DFT results

crystal & space group & functional & result \\
\hline
TiMn & Fd-3m & DFT-r2SCAN & d ln μ/d ln V of the magnetic moment μ 0.76; modulus of hydrostatic compression 90.5 GPa \\
PtBa$_8$N$_2$ & C2/m, No. 12 & r2SCAN+rVV10 & d ln μ/d ln V of the magnetic moment μ -0.76 \\
Ti$_{2}$CrCu & P4/mmm, No. 123 & DFT-r2SCAN & d ln μ/d ln V of the magnetic moment μ 4.41 \\
PdMgSr$_6$ & Amm2, No. 38 & DFT-r2SCAN & d ln μ/d ln V of the magnetic moment μ 0.30 \\